Simulation summary

AlN(10-10) terminated by Al–NH2 and N–H groups (one per surface Al and N, respectively), reaction N-H* + Si2Cl6 → N-Si(SiCl3)Cl2* + HCl (first ligand exchange; SiCl3 = trichlorosilyl), calculated in a cell of 0.93 square nanometers
functional: r2SCAN+rVV10
remark: the saddle may be that of another motion
ZPE correction to the activation energy relative to the adsorbed state: -0.04 eV
zero-point energy of the transition state relative to that of the isolated reactants: 0.04 eV

amorphous In-Zn-O with In:Zn = 5:1, O atom (bonded to 3 In and 1 Zn; 3.99 Å from the defect) at an O vacancy holding one H (charge -1; as H on metal; the missing O was bonded to 4 In; nearest metals In at 1.7 Å, In at 2.4 Å, In at 2.4 Å, In at 2.8 Å and Zn at 3.4 Å)
functional: HSE06 on r2SCAN geometries
remark: such values missed their lab check; a learned potential made the glass; metals trap two of the electrons, and in HSE06 such forms are almost never as stable as charge +1
¹⁷O C_Q: 1.92 MHz

4H-SiC, scandium–carbon defect pair (Sc(Si)–C(i)), k configuration on the Si sublattice, M(q = +1) = 0 μ_B, M(q = 0) = 1 μ_B
functional: r2SCAN
remark: such values missed their lab check
PL band width W(0 K) for electron capture by the +1 state: 0.38 eV
PL band width W(0 K) for hole capture by the 0 state: 0.42 eV

hydroxylated monoclinic ZrO2 (-111) facet with 4.5 μ-OH groups per nm², Ta atom (bonded to 5 N, and to O of the surface) of intact adsorbed Ta(NMe2)5, adsorbed at a surface density of 0.75 × 10¹⁴ per cm²
functional: r2SCAN on r2SCAN+rVV10 geometries
remark: at best metastable, as a reacted form is lower; a bond of the surface opens
Bader charge on Ta in the ground state: 2.67 e
net Bader charge of the core-ionized tantalum atom, core-hole charge included: 2.38 e
increase in the adsorbate's Bader electron population with the core hole (an overestimate of the charge transfer): 0.16

near-interfacial V_O defect with one S atom added, a-HfO2 on a-Al2O3, 0.1 angstroms inside the Al2O3 (amorphous) from interface 1
functional: HSE06
remark: one site in one model; this method missed its lab check
isotropic S-33 hyperfine coupling constant of the atom with the largest spin density, charge state +1: 23.9 MHz

quartz (SiO2) (space group P3_221, no. 154), nitrogen–lithium defect pair (N(O)–Li(i)), charge -1, spin 1/2, about C1 symmetry, nucleus: Si with 4 O at 1.60 to 1.62 Å, 3.14 Å from the atom with the most spin
functional: HSE06
remark: this charge is never the stable one; the isotropic part lacks core polarization
²⁹Si principal hyperfine coupling constant (smallest in magnitude): -27.8 MHz
²⁹Si principal hyperfine coupling constant (intermediate in magnitude): -27.9 MHz
largest-magnitude principal value of the ²⁹Si hyperfine tensor: -31.8 MHz

amorphous In-Zn-O with In:Zn = 1:5, Zn atom (bonded to 4 O; 3.66 Å from the defect) (the higher in coupling of 2 such) at an O vacancy holding one H (charge -1; as H on metal; the missing O was bonded to 1 In and 3 Zn; nearest metals Zn at 1.9 Å, Zn at 2.0 Å, Zn at 2.1 Å, In at 2.6 Å and Zn at 3.1 Å)
functional: r2SCAN
remark: such values missed their lab check; a learned potential made the glass; metals trap two of the electrons, and in HSE06 such forms are almost never as stable as charge +1; the sign means little, as η is near 1
QCC C_Q for Zn-67: -11.7 MHz
EFG asymmetry parameter η: 0.91

gas-phase ligand exchange between RuHF4 and AlH3 to form RuH2F3 and AlH2F
functional: r2SCAN-D4//ωB97X-D3(BJ) (ωB97X-V for some structures)
remark: not checked against measurements; the saddle lies below the separated products; part of the path wasn't followed, so the barrier may be higher
transition-state enthalpy at 298 K (relative to the separated reactants, quartet path): -140.3 kJ/mol

Nb segregated at the Σ5 (210)[001] symmetric tilt grain boundary in fcc Rh, Rh substitutional site, 2.8 Å off the boundary plane, 1 solute/0.81 nm²
functional: r2SCAN
remark: this method missed its lab check
segregation energy relative to a substitutional site in bulk Rh (negative = favorable segregation): -0.11 eV

gaseous SO(OH), name: hydroxooxosulfur
functional: binary-encounter-Bethe (BEB) theory on G0W0 levels//ωB97X-D3(BJ)
remark: not checked against measurements
total ionisation cross section σ_ion for 10 eV electrons: 0.0488 Å²
total ionisation cross section σ_ion for 12 eV electrons: 0.178 Å²
total ionisation cross section σ_ion for 15 eV electrons: 0.623 Å²
total ionisation cross section σ_ion for 20 eV electrons: 1.85 Å²
total ionisation cross section σ_ion for 30 eV electrons: 3.89 Å²
total ionisation cross section σ_ion for 50 eV electrons: 5.84 Å²

bare θ-TaN(0001), ending in Ta, C atom (in C2H3O; bonded to 3 H and C) of reacted acetic acid (split into C2H3O (on Ta), O (on Ta) and H (on Ta)), adsorbed at a surface density of 1.12 × 10¹⁴ per cm²
functional: PBEsol ΔSCF on r2SCAN+rVV10 geometries
remark: not checked against measurements; the surface is metastable, as it has a lower form; other products may be lower
work-function-corrected C 1s BE shift (adsorbate-free surface Φ added) relative to C bonded to 3 H and C in gas-phase AcOH: -1.66 eV

Si (001) 2x1 (clean surface), reaction AlCl3(g) → AlCl2* + Cl* (dissociative adsorption; the two halves go to the two atoms of one dimer) at whichever two nearby dimer atoms give the lowest path (bare Si and bare Si), calculated in a cell of 2.36 square nanometers
functional: r2SCAN+rVV10
remark: not checked against measurements
ΔE_ads of the pre-reaction complex (negative when bound): -2.17 eV
reaction energy relative to the separated reactants: -1.96 eV
ΔEr (separated reactants → product) at the best site found: -2.30 eV

ordered Ga0.25Al0.75P (space group P-43m, no. 215), germanium-on-gallium substitution (Ge(Ga)), alloy with ordered site occupancies
functional: DD-RSH-CAM
remark: a lower state may be missing; a further charge may be stable; this method missed its lab check
maximum stable charge state, q_max: 1 e
lowest stable net charge: 0.00 e

O on N's site with added H near the interface of Al2O3 on Al0.25Ga0.75N(0001), 3.6 Å into the Al0.25Ga0.75N from interface 1, the Ga face, (0001), of Al0.25Ga0.75N against Al2O3
functional: HISS
remark: one site in one model; shallow levels aren't counted
lowest-energy charge state with the Fermi level at the Al0.25Ga0.75N valence band edge: 2 e
thermodynamically stable charge state at EF = E_CBM in Al0.25Ga0.75N: 0.00 e

atomic F adsorbed on Si-terminated MnP-type RhSi(011) (axes b < a < c) precovered with 10.1 F per nm², 1.58 nm² of surface per periodic cell
functional: rev-vdW-DF2
remark: the surface itself rearranges; the layer has a lower arrangement that the search missed; may include a further rebuilding of the surface
adsorbate net charge from Bader charge analysis: -0.85 e
adsorption-induced work function change: 0.10 eV
ω_max of the adsorbate (harmonic): 566 cm⁻¹

the product complex of the gas-phase protolysis InCp + HBr → InBr + CpH, singlet
functional: ωB97X-D3(BJ)
r_In–C (bond cleaved in the reaction): 3.16 Å
Mayer bond order of the In–C bond broken in the reaction: 0.24
r_H–Br (bond cleaved in the reaction): 5.37 Å
Mayer bond order of the H–Br bond broken in the reaction: 0.00
r(In–Br) for the bond made in the reaction: 2.57 Å
Mayer bond order of the In–Br bond formed in the reaction: 0.85

wurtzite ZnO, silver–nitrogen defect pair (Ag(Zn)–N(O)), charge +3, spin 1/2, about Cs symmetry, nucleus: Zn with 4 O at 1.91 to 2.00 Å, 4.39 Å from the atom with the most spin, mean of 2 alike
functional: DD-PBE0 on HSE06 geometries
⁶⁷Zn quadrupolar coupling constant CQ: -14.5 MHz
net spin within the atom's Voronoi cell: -0.001 electrons

hydrogen interstitial (H_i) in the vicinity of the SiO2–4H-SiC(11-20) interface, amorphous SiO2 layer, 4.3 Å away from interface 1, bonded to 1 oxygen when the charge is +1 and to 1 silicon when it is -1
functional: HSE06
remark: one site in one model; a metastable level; its rebonding leaves an atom further out short of a bond; the H stays a proton, with its electrons on the stack's own atoms; this method missed its lab check; includes rebonding
configuration coordinate displacement ΔQ for the 0/-1 transition: 11.1 amu^½ Å

TiAl3 (space group I4/mmm, no. 139), chemical (antisite) disorder, D0₂₂, long-range order parameter S = 0.50 (S = 1 fully ordered, S = 0 random), ferromagnetic starting moments
functional: PBEsol
remark: a cell changed shape, which a film might not allow; relaxed without spin
density of states at the Fermi level: 0.57 states/(eV atom)
excess energy per atom over the defect-free crystal: 0.164 eV/atom

hexagonal La2O3, copper-on-lanthanum substitution (Cu(La)), charge +1, spin 1/2, about C1 symmetry, nucleus: Cu with 4 O at 1.84 to 1.88 Å and 2 La at 3.21 Å, part of the defect, 3.65 Å from the atom with the most spin
functional: r2SCAN on HSE06 geometries
remark: transition-metal guests' couplings missed their lab check; a lower, rearranged state exists
⁶³Cu isotropic hyperfine constant: -1.24 MHz
anisotropic part (A∥ − A_iso)/2 of the ⁶³Cu hyperfine interaction: 1.42 MHz

the gas-phase abstraction Co(Me-amd)2 + CH3 → Co(CH3NC(CH3)NCH2)(Me-amd) + CH4, Me-amd: N,N'-dimethylacetamidinate
functional: transition-state theory with Eckart tunneling on ωB97M-V//ωB97X-D3(BJ)
remark: not checked against measurements
base-10 logarithm of the limiting high-pressure rate constant k∞ in cm³ molecule⁻¹ s⁻¹ at 100 °C: -21.7
base-10 logarithm of the limiting high-pressure rate constant k∞ in cm³ molecule⁻¹ s⁻¹ at 200 °C: -20.1
base-10 logarithm of the limiting high-pressure rate constant k∞ in cm³ molecule⁻¹ s⁻¹ at 300 °C: -19.0
base-10 logarithm of the limiting high-pressure rate constant k∞ in cm³ molecule⁻¹ s⁻¹ at 400 °C: -18.2

reaction Mo(N(CH3)2)4* → Mo(N(CH3)2)3* + N(CH3)2* on Mo(110) precovered with 14.3 Zn per nm², 1.75 nm² of surface per periodic cell
functional: harmonic transition-state theory on rev-vdW-DF2
remark: this method missed its lab check on clean surfaces' barriers; DFT didn't follow the whole path; may be too fast, as any rise to the separated fragments isn't counted
log₁₀ of the forward rate constant kf (s⁻¹) at 200 °C: -0.8
log₁₀ of the forward rate constant kf (s⁻¹) at 300 °C: 0.9
log₁₀ of the forward rate constant kf (s⁻¹) at 400 °C: 2.1
reactive sticking coefficient at 300 °C (log10): -8.8

Ti2N (space group P42/mnm), dissolved Re, rich limits set by the pure elements or spontaneous vacancies, ignoring other compounds
functional: optB86b-vdW on r2SCAN geometries
remark: not checked against measurements; a lower, disordered structure isn't counted; this route is in doubt
activation energy for interstitial diffusion at equilibrium under Ti-rich conditions, referenced to the most stable site: 4.18 eV
activation energy for interstitial diffusion at equilibrium under N-rich conditions, referenced to the most stable site: 6.35 eV

the aqueous cleavage of the Si-Si bond of SiH(OSiH3)2-SiH3 (a cluster model of silicon's native oxide) by OH⁻, 3 further explicit waters, etchant at 1 mol/L, associative path
functional: PBE0-D3(BJ)/SMD//B3LYP-D4
remark: this method missed its lab check
relative Gibbs energy of TS1 (Si-O bond forming and H transfer, 25 °C, separated reactants taken as zero): 40.1 kJ/mol